Simulation summary

| crystal | symmetry | system | theory | remark | result |
|---|---|---|---|---|---|
| initially bare Ir(111), after adsorbing 11.8 Br per nm² | - | reaction Br(g) → Br(surface), 0.76 nm² cell | RPBE//r2SCAN+rVV10 | r2SCAN+rVV10 missed its lab check; a rebuilt layer, which a real surface needn't reach | average reaction energy from zero to this coverage -1.70 eV |
| In-site Be in free-standing InSe single layer | - | - | dielectric-dependent range-separated hybrid r2SCAN | - | highest accessible stable charge state q 1 e; stable charge state, min. -1 e |
| copper (Cu) | Fm3̄m | free-standing 0.76 nm thick (110) film, 6 atomic layers, with 5.5 N atoms/nm² adsorbed in an ordered layer on the top face, 300 K, current along [001] | RPBE on rescaled r2SCAN geometries | not checked against measurements | ballistic conductance per unit width at E − E_F = -0.2 eV 5.89 G₀/nm; ballistic conductance per unit width at E − E_F = -0.1 eV 5.59 G₀/nm; ballistic conductance per unit width at E − E_F = +0.1 eV 5.16 G₀/nm; ballistic conductance per unit width at E − E_F = +0.2 eV 5.81 G₀/nm |
| gallium nitride (GaN) | - | Cd dopant on a Ga site neighboring interstitial H, charge 0, Cs symmetry, atom: the defect's H, with 1 N as neighbours | r2SCAN | - | d(H···N) to the closest acceptor that N–H points towards 2.2 Å; N···N separation in the N–H···N contact with the nearest acceptor that the bond faces 2.89 Å; ∠N–H···N (nearest acceptor faced by N–H) 123 ° |
| aluminum arsenide (AlAs) | - | interstitial F | r2SCAN with HSE06 band edges | a lower state may be missing | highest stable charge q 1 e; lowest charge state that is stable -1 e |
| cobalt (Co) | P6₃/mmc | free-standing 0.49 nm thick (11-20) film, 4 atomic layers | RPBE on rescaled PBEsol geometries | - | max. site magnetic moment 1.89 Bohr magnetons; lowest site magnetic moment (largest moment taken as positive) 1.69 Bohr magnetons; summed site magnetic moments Σm_i per 8-atom cell 14.32 Bohr magnetons |
| 1,3-dimethylimidazol-2-ylidene adsorbed on α-cristobalite SiO2(101) with 2.4 OSiMe3 and 2.4 OH per nm² | - | coverage 0.61 per nm², intact | r2SCAN+rVV10 | distant slab atoms move, so it may depend on the cell's size; one of several forms of this termination | shortest C(adsorbate)-H(surface) bond length 1.56 Å; largest change in d(C–N) from the free to the adsorbed molecule -0.013 Å |
| wurtzite Al₀.₆₇Sc₀.₃₃N with substitutional Zn on 18.8% of cations, charge-compensated by N vacancies on 6.25% of the N sublattice | - | stress-free, one quasi-random Al23Sc16Zn9N45 cell, single domain | LDA | the same calculation in r2SCAN+rVV10 missed its lab check | piezoelectric tensor component d33 38.1 pm/V; piezoelectric tensor component d31 -13.0 pm/V; piezoelectric tensor component d15 -2.0 pm/V; substrate-clamped piezoelectric response d33,f along c 17.38 pm/V |
| sinoite (disilicon dinitride oxide) | - | Al dopant on a Si site neighboring interstitial H, charge +1, spin 1/2, about C1 symmetry, nucleus: Al with 1 O at 1.68 Å and 3 N at 1.78 to 1.93 Å, part of the defect, 1.88 Å from the atom with the most spin | PBEsol on HSE06 geometries | the isotropic part lacks core polarization | isotropic component of the aluminum-27 hyperfine interaction -14.6 MHz; axial hyperfine coupling constant b of ²⁷Al with A∥ = a + 2b 0.32 MHz |
| Si₄O₅N₂ on (001) silicon | - | Si dangling bond (backed by three Si, a model of the Pb1 centre) with added OH near the interface, 1.1 Å into the Si from interface 2 | HSE06 | one site in one model; the site was built around H, so may be tight; a lower structure may be missing; not checked against measurements | passivation reaction energy (negative if exothermic) exchanging atoms with O2 molecules and H2 molecules (Fermi level at mid-gap of Si) -3.72 eV; defect passivation energy with H₂O as the reactant and 1/2 H₂ as the byproduct (Fermi energy at the center of the silicon bandgap, negative if exothermic) -1.11 eV |
| clean Al-terminated RuAl(100) surface (CsCl-type structure) | - | 142 Å² surface cell | r2SCAN | not checked against measurements | share of surface-reflected electrons that conserve k∥ 1; interband reflection fraction for electrons 0.02 |
| zinc-blende boron phosphide | - | interstitial Ni, with the pure elements as reservoirs | HSE06 | a lower state may be missing; a hybrid suits this metal reservoir poorly; not checked against measurements | formation energy with the Fermi level at midgap 2.67 eV; favored charge state for the Fermi level at the gap center 0.00 e; formation energy at the VBM for charge state +1 2.43 eV; formation energy at the VBM for charge state 0 2.67 eV |
| reaction Rh(C2H4)2(acac)(g) + 3/2 N2H4(g) → Rh(s) + 2 C2H4(g) + 3 HCN(g) + 2 CO(g) + 5 H2(g) | - | acac: acetylacetonate | ωB97M(2) with measured sublimation enthalpies | the same calculation in ωB97M-V missed its lab check | ΔH(298 K) of reaction 4.39 eV |
| single layer of NbOI₂-type NbOBr₂ | - | at +4% strain along the halogen-bridged axis with the other axis held, in a form with no polar shift, on the polar form's lattice | r2SCAN | not checked against measurements | total energy minus that of the polar form 43.39 meV per 8-atom cell |
| otherwise H-covered 4H-SiC(11-20) | - | reaction SiH2Cl2(g) → SiH2Cl* + Cl* (dissociative adsorption; SiH2Cl goes to the C atom and Cl to the Si atom) at two bonded surface atoms (bare Si and bare C), 1.07 nm² cell | r2SCAN+rVV10 | not checked against measurements | adsorption energy before reaction (negative if bound) -0.50 eV; E_rxn (product vs. separated reactants) -2.43 eV |
| clean monoclinic HfO₂(001) | - | ordered monolayer of the amine C4H11N (R-NH2 → RNH2*, R = butyl) | rev-vdW-DF2 | this kind of calculation missed its lab check; at one density or more, includes a rearrangement of the surface | preferred areal density based on per-molecule energy (2.53 versus 3.79) 2.53 molecules/nm² |
| reaction ScBr* → Sc* + Br* on Al/Sc-terminated Al3Sc(111) precovered with 13.8 Al per nm² | - | 1.16 nm² cell | rev-vdW-DF2 | this method puts whole depositions too far uphill | energy change of the surface reaction, each species adsorbed on its own 1.13 eV |
| free pair of neutral strontium and thallium atoms | - | lowest electronic state found | scalar-relativistic r2SCAN | - | highest occupied molecular orbital energy at a separation of 2.4 Å -3.58 eV; highest occupied molecular orbital energy at a separation of 2.6 Å -3.35 eV; highest occupied molecular orbital energy at a separation of 2.8 Å -3.17 eV; highest occupied molecular orbital energy at a separation of 3 Å -3.33 eV |
| an N dangling bond (backed by three Ga) near the interface of HfO2 on GaN(0001) | - | 1.3 Å into the GaN from interface 2, the N face, (000-1), of GaN against HfO2 | TASK | one site in one model; the defect moves or rebonds away from this site; the same calculation in HSE06 failed its lab check on Si and SiC | E_t − E_v (+1/-1), GaN 0.91 eV |
| Si(OH)₃(CH₃) + HF reaction yielding CH₄ + SiF(OH)₃ in water | - | undissociated molecules at 1 mol/L in pure water, no explicit solvent | PBE0-D3(BJ)/SMD//B3LYP-D4 | checked against only a few measurements; the continuum hydrates HF too weakly | Δ_rG(25 °C) -126.5 kJ mol⁻¹ |
| N-incorporated SiO₂ on Si(001) | - | Si atom (bonded to 1 O at 1.68 Å and 2 Si at 2.40 Å; 2.5 Å from the defect's centre; 1.3 Å into the Si from the interface) at a regular Si-Si bond with added F (charge -1; 1.2 Å into the Si from the interface) in a stack | HSE06 | one small model of the interface; atoms move off their sites | ground-state intrinsic atomic orbital (IAO) charge on the silicon atom 0.37 e |
| TiN(111) with θ(O) = 1 at the next N sites and θ(H) = 1/3 on top of the O | - | reaction O-H* + MoOCl4 → O-MoOCl3* + HCl, 0.93 nm² cell, gas at 10 Pa | transition-state theory on r2SCAN+rVV10 | not checked against measurements; with estimated vibrations | Arrhenius activation energy for desorption of the gaseous product at 250 °C 0.43 eV; log10(A_des / s⁻¹) for the gaseous product at 250 °C 15.0; log10[k_des(product) (s⁻¹)] at 250 °C 10.8 |
| the aqueous cleavage of the Hf-O bond of Hf(OH)3-OZr(OH)3 (a cluster model of doped or mixed HfO2) by HF | - | 3 further explicit waters, etchant at 1 mol/L, a path on which the metal first binds the new group | r2SCAN-D4/SMD//B3LYP-D4 | this method missed its lab check; includes the metal's uptake of water; the metal may hold too few waters; forms with a further bridge, which can be much lower, were left out | ΔG_RC relative to isolated reactants (T = 25 °C) -74.8 kJ mol⁻¹; first transition-state free energy referenced to the reactants at infinite separation (hafnium–fluorine bond formation, 25 °C) -56.1 kJ mol⁻¹; relative Gibbs energy ΔG of the intermediate (bond uncleaved, incoming non-water group bound to the metal, 25 °C, separated reactants as zero) -127.4 kJ mol⁻¹; ΔG(isolated reactants → transition state 2) for cleavage of the Hf–O bond at 25 °C -60.6 kJ mol⁻¹; free energy of the product complex with respect to the isolated reactants at 25 °C -86.1 kJ mol⁻¹ |
| reaction of the OH⁻ anion with SiHF₂–GeH₃ (model compound for SiGe) that cleaves the Si–Ge linkage in water | - | 3 further explicit waters, etchant at 1 mol/L, an alternative to the lowest path found, associative path | PBE0-D3(BJ)/SMD//B3LYP-D4 | this method missed its lab check; rough, as a constrained structure stands in for a saddle; ωB97M-V's barriers for Ge and SiGe are far above those from measured etch rates | Gibbs free energy barrier at 25 °C (largest rise from the reactants or any preceding minimum) 42.7 kJ mol⁻¹ |
| hydrogen-covered (100) face of Si₀.₅Ge₀.₅ (2×1 phase, one H bound to each dimer atom) | - | band of the bend of SiH bonded to two Ge and Si (4 modes per cell) at the reacting site before the step Si-H* + Hf(NMe2)4 → Si-Hf(NMe2)3* + HNMe2, 1.2 nm² cell | rev-vdW-DF2 | not checked against measurements; one random arrangement of the alloy | integrated IR absorption intensity per cell, polarised along the surface normal 0.4 km/mol |
| indium phosphide (InP) | F4̄3m | in tension along [210], other stresses relaxed | r2SCAN | - | shortest interatomic distance d(In–P) at the highest stress for pairs that were neighbours before straining 2.55 Å; length of the longest original In–P bond at the stress maximum 2.80 Å |
| pristine Mo(110) | - | surface Mo atom (bonded to H and 10 Mo, and to 2 C of the adsorbate; 0.1 Å above the adsorbate-free surface's top heavy atom) beside the adsorbed product of the step ZnEt2 → ZnEt* + Et*, coverage 0.89 per nm² | r2SCAN ΔSCF on r2SCAN+rVV10 geometries | its lab check passed, but had no case like this; the product may have lower forms | binding energy E_b of the molybdenum 3d5/2 level with respect to the Fermi energy after calibration to one experimental line 227.86 eV; Mo 3d5/2 chemical shift referenced to the substrate's own Mo 3d5/2 line -0.04 eV; Mo 3d5/2 core-level shift excluding final-state screening, relative to the same line of the substrate 0.03 eV; Mo 3d5/2 core-level shift from the substrate line (final-state part only) -0.07 eV |
| gaseous ZnMe(SMe) | - | name: (methanethiolato)(methyl)zinc | ωB97M-V//ωB97X-D3(BJ) | the ion is at best metastable | zinc 4s content of the orbital containing the added electron in the relaxed negative ion 42 %; carbon 2p content of the orbital containing the added electron in the relaxed negative ion 10 %; sulfur 3p content of the orbital containing the added electron in the relaxed negative ion 7 %; carbon 2s content of the orbital containing the added electron in the relaxed negative ion 4 %; weight of the relaxed anion's excess-electron orbital outside the span of the occupied free-atom shells 32 %; r.m.s. radius of the attached electron's orbital in the geometry-optimised anion 2.4 Å |
| ScNi | Pm3̄m | (001) top surface, current in that plane and perpendicular to [100], single crystal with fully diffuse surfaces | r2SCAN + a Boltzmann size-effect model | not checked against measurements; its bulk resistivity comes from a calculation that missed its lab check | line resistivity at 295 K (5 nm CD, aspect ratio 1) 16.2 μΩ cm; line resistivity at 295 K (10 nm CD, aspect ratio 1) 12.4 μΩ cm; line resistivity at 295 K (20 nm CD, aspect ratio 1) 10.3 μΩ cm |
| gaseous LaCp2 | - | name: bis(cyclopentadienyl)lanthanum | binary-encounter-Bethe (BEB) theory on Hartree-Fock orbitals with an ωB97M-V threshold | not checked against measurements; Hartree-Fock's electronic state may differ from DFT's | electron collisional ionisation rate coefficient in a Maxwellian plasma with kT_e = 2 eV 7.6e-15 m³/s; electron collisional ionisation rate coefficient in a Maxwellian plasma with kT_e = 3 eV 2.4e-14 m³/s; electron collisional ionisation rate coefficient in a Maxwellian plasma with kT_e = 5 eV 7.9e-14 m³/s; electron collisional ionisation rate coefficient in a Maxwellian plasma with kT_e = 10 eV 2.6e-13 m³/s |
| gaseous Pt(CO)⁺ | - | doublet, cation of: carbonylplatinum | ωB97X-D3(BJ) | - | harmonic normal-mode frequency no. 1 of 4 counted from the lowest 373 1/cm; harmonic normal-mode frequency no. 2 of 4 counted from the lowest 375 1/cm; harmonic normal-mode frequency no. 3 of 4 counted from the lowest 456 1/cm; harmonic normal-mode frequency no. 4 of 4 counted from the lowest 2308 1/cm |
| reactant complex of the gas-phase reaction MoH2Cp2 + HOSiH2OSiH2OH → MoH(OSiH2OSiH2OH)Cp2 + H2 | - | singlet; second reactant: a molecular model of a pair of neighbouring silanols; surface modeled: silica | ωB97X-D3(BJ) | - | hydrogen–hydrogen distance for the bond formed by the reaction 1.89 Å; H–H Mayer bond order (bond formed in the reaction) 0.00 |